DFT results

- intermetallic MgAu₄Zn₂Al (R3̄m), (101̄0) face, thickness t = 3.9 Å: GGA-PBEsol surface energy per unit area 1.1 J/m2
- ordered ZnSe₀.₅Te₀.₅ (R3m): optB88-vdW computed max. energy gap near E_F 0.396 eV, computed E_LUMO − E_HOMO 0.396 eV; vs experiment: ZnSe0.5Te0.5 (alloy, F-43m): band gap = 2.3 eV
- scandium cobalt ruthenium carbide (Sc₄Co₃RuC₈) (I4̄2m): GGA-PBEsol E_f -0.3 eV/atom
- Cs2PtH4 (P42/mnm): r²SCAN length of lattice vector a 6.201 Å, lattice constant c 8.759 Å
- SnGe (P-4m2), neutral Cu interstitial, 32-atom cell: HSE D(E) averaged from about 0.4 eV below to about 0.4 eV above E_F 0.107 states/eV per atom
- strontium iron rhodium arsenide (SrFeRhAs₂) (I4̄m2), (100) face, thickness t = 4.0 Å: r²SCAN+rVV10 net magnetic moment μ 0.5 μB/atom
- intermetallic Sr₄Cu₂Al₃ (C2/m): GGA-PBEsol (remark: without LO-TO splitting) maximum zone-center phonon frequency (no LO-TO splitting) 302 cm⁻¹
- BaCa2MgSe4 (Cmcm), I substituting for Se (next to 2 Mg), 12.5% I: r²SCAN length of lattice vector a 4.280 Å, lattice parameter b 14.86 Å, lattice constant c 14.85 Å, doped-site bond distance d_avg, averaged over the 2 nearest neighbours 2.917 Å, ΔV_atom/V_atom 4.388 %
- cesium rubidium bismuth sulfide (CsRbBi₂S₄) (C2), (100) face, thickness t = 11.8 Å: r²SCAN computed E_g^dir 2.241 eV
- Y₂Sc₄Ge₃O₂ (I4/mmm), neutral vacancy on the Ge sublattice (9-fold site), 33 atoms per supercell, pure elements as reference: HSE (remark: doubtful: it includes the strain energy of another functional's geometry) E_f 3.6 eV
- barium yttrium sulfide (Ba₂YS₃) (P3̄m1): r²SCAN+rVV10 computed E_gap 0.0 eV
- ordered Zr₀.₅Ti₀.₅Se₂ (P2/m), Rh replacing Zr, 1 out of 4: optB88-vdW D(E) averaged from about 0.4 eV below to about 0.4 eV above E_F 0.279 states/eV per atom
- Cd₆Te₃S₂Se (Cm): LDA (remark: doubtful: it includes the strain energy of another functional's geometry) alloy formation enthalpy from the Cm parent compounds Cd₆S₅Se and Cd₆Te₅Se 15.34 meV/atom
- Au3Sn2Bi2 (C2/m), (110) surface, 4.0 Å film: r²SCAN+SOC work function 4.3 eV
- TbZn3 (Pnma), (001) surface, 4.9 Å film: SevenNet-l3i5 (machine-learned potential) surface energy per unit area 0.7 J/m2
- In₅Al₂As₆Sb (Cm), neutral antisite In on the Al sublattice (next to 4 As), supercell of 28 atoms: r²SCAN mean outward relaxation of the nearest neighbours around the defect 0.141 Å, displacement d_max of the most displaced host atom 0.154 Å